In experiments on AlNbO4 (C2/m), the static permittivity is 12 (ceramic, at microwave frequency). aluminum niobate [I-4m2, tetragonal] (initial space group Imm2) was studied in PBEsol, where its ε(0) equals 23. Within r2SCAN, ordered Mg0.25Cd0.25Zn0.5S [P-42m, tetragonal] is found to have an ε(0) of 8. ordered Ba0.5Ca0.5Ga2O4 [Imm2, orthorhombic] was studied in r2SCAN, where its ε(0) equals 11. LuCuO2 [P63/mmc, hexagonal] (-0.5% biaxial strain parallel to (10-10)) was studied in r2SCAN+D3(BJ)-ATM, where its ε(0) equals 10. K2Mg3SiP4 [C222, orthorhombic] was studied in PBEsol, where its ε(0) equals 14. Within PBEsol, BeCu2SiS4 [I-42m] is found to have an ε(0) of 9. K2HOCl [P21/m] (+2% uniaxial strain along [001]) was studied in r2SCAN, where its ε(0) equals 6. SrAl2Te4 [I422, tetragonal] was studied in PBEsol, where its ε(0) equals 13.